the second transition state in the aqueous oxidation of the Si-Si bond of Si(OH)F-Si on an edge of a ten-atom cage cut from silicon and capped with H, as on a (100) face (a cluster model of silicon) by H2SO5 (3 further explicit waters, etchant at 1 mol/L, its parts already together, multistep oxidation; at this point: Si-O forms, Si-Si breaks, O-O breaks and H transfer) was studied in ωB97M-V/SMD//B3LYP-D4, where its Wiberg bond index (WBI) for the Si-Si bond to the departing group equals 0.74, its IAO-derived charge of the silicon center equals 1.24 e and its net atomic charge of the leaving Si from IAO population analysis equals 0.00 e.